formula	system	functional	remark	result
non-crystalline HfO2 carrying 6.7 OH per nm² of surface	C atom (in C8H25HfN4; bonded to 3 H and N; one of 8 alike) of reacted Hf(NMe2)4 (turned into C8H25HfN4 (with H from the slab, on Hf and O)), θ = 0.84 nm⁻²	r2SCAN on r2SCAN+rVV10 geometries	one small patch, and a learned potential made the glass; other products may be lower	ground-state q_Bader(C) 0.40 e; C Bader charge (core-hole state, incl. hole charge) -0.74 e; increase in the adsorbate's Bader electron population with the core hole (an overestimate of the charge transfer) 0.12; full span of initial-state C 1s XPS shifts within the set of like atoms (highest − lowest) 0.63 eV
the reaction NiO(Cp)* → Ni(Cp)* + O* on Ni(111)	-	optB88-vdW//rev-vdW-DF2	this method puts whole depositions too far uphill	Δ_rE for separately adsorbed species -0.14 eV
anti-aligned HfS2-on-GaS bilayer in the AbbA BaC registry	atomic planes listed from the bottom, A/B/C for anions, layers strained to share one in-plane unit cell	HSE06 on r2SCAN+rVV10 geometries	not checked against measurements	computed bandgap 1.68 eV
Al-rich antiphase boundary formed on (1 0 0) between domains of CsCl-type RuAl displaced by 1/2[1 -1 1]	-	RPBE	not checked against measurements	γ_APB, Δμ_Al = 0 relative to elemental Al -1.195 J m⁻²
the aqueous cleavage of the Ge-Ge bond of GeH(GeH3)2-GeH3 (a cluster model of germanium) by HF2⁻	3 further explicit waters, etchant at 1 mol/L, direct path with no adduct	r2SCAN-D4/SMD//B3LYP-D4	this method missed its lab check	Gibbs free energy of the reactant complex relative to the separated reactants at 25 °C 26.4 kJ/mol; Gibbs energy of the transition state relative to the separated reactants (Ge-F forms, Ge-Ge breaks and H transfer, 25 °C) 157.0 kJ/mol; relative free energy of the product complex (PC) at 25 °C, with the sum of the isolated reactants set to zero 49.1 kJ/mol
InGaZnO4 in the amorphous phase	O atom (neighbours Ga at 1.84 Å (which has 4 O), In at 2.06 Å (4 O), In at 2.22 Å (6 O); 2.46 Å from the defect) at an O vacancy (charge +2; the missing O was bonded to 2 In and 1 Ga; nearest metals Ga at 2.1 Å, In at 2.5 Å, In at 2.5 Å, Ga at 2.6 Å and Ga at 3.3 Å)	r²SCAN	such values missed their lab check; a learned potential made the glass	¹⁷O quadrupolar coupling constant C_Q 5.47 MHz; quadrupolar asymmetry 0.15
isolated system of one neutral chromium atom and one neutral rhenium atom	lowest electronic state found, relative to the separated-atom limit	scalar-relativistic LDA	not checked against measurements; lacks spin-orbit coupling, which matters here	interatomic potential at 1 Å 120.2 eV; interatomic potential at 1.1 Å 67.90 eV; interatomic potential at 1.2 Å 36.79 eV; interatomic potential at 1.3 Å 18.18 eV; interatomic potential at 1.4 Å 7.369 eV; interatomic potential at 1.5 Å 1.330 eV
the gas-phase dissociative ionization e⁻ + [InF3]2 → InF3⁺ + InF3 + 2 e⁻	-	r2SCAN-D4//ωB97X-D3(BJ)	not checked against measurements	0 K thermochemical limit for the reaction 14.68 eV
beta-Ga2O3	nearest-neighbor F_O–V_Ga pair, charge +1, spin 3/2, on the Ga site with 4 O at a mean 1.84 Å and the O site with 3 Ga at a mean 1.91 Å, about Cs symmetry, nucleus: O with 3 Ga at 2.01 to 2.06 Å, 3.03 Å from the atom with the most spin	HSE	the ground state is unsure	p-projected spin magnetization within the atom's PAW sphere 0.698 electrons
a free-standing (111) film of 5 cation layers cut from polar orthorhombic (Pca21) Hf0.5Zr0.5O2	polar axis c, Hf and Zr in alternate planes, at +3% biaxial strain, with 1 × (OH⁻ added on the positive face and H⁺ added on the negative face) per 48 Å² cell	one-shot HSE06 on r2SCAN+rVV10 orbitals and geometries	not checked against measurements	excess energy of the equally strained parent bulk over the zero-strain bulk monoclinic polymorph (P21/c) 123.8 meV per cation
gaseous MoCp2Br2	name: dibromobis(cyclopentadienyl)molybdenum	ωB97M-V//ωB97X-D3(BJ)	not checked against measurements	VIE 6.90 eV; adiabatic ionization potential 6.72 eV; EA_v 0.37 eV; AEA (anion consists of loosely bound fragments) 1.87 eV; VDE (fragmented anion, loosely held together) 3.38 eV
single Na adatom on a freestanding 1T-SnS2 monolayer	-	HSE	depends on the cell's size; not checked against measurements	binding energy of the free neutral atom to the sheet (positive if bound) 2.11 eV